Calculated properties

a-InGaZnO4 cooled at a rate of 270 × 10¹² K/s, Ga atom (bonded to 4 O; 2.81 Å from the defect) at interstitial H (charge -1; as a hydroxyl; nearest metals In at 2.6 Å, In at 2.7 Å, Ga at 2.8 Å, In at 2.8 Å and In at 3.0 Å) | DFT (r2SCAN) (remark: such values missed their lab check; a learned potential made the glass; metals trap two of the electrons, and in HSE06 such forms are almost never as stable as charge +1; includes a lasting rearrangement of the glass) | quadrupole coupling C_Q of ⁷¹Ga 17.5 MHz | field-gradient asymmetry η 0.18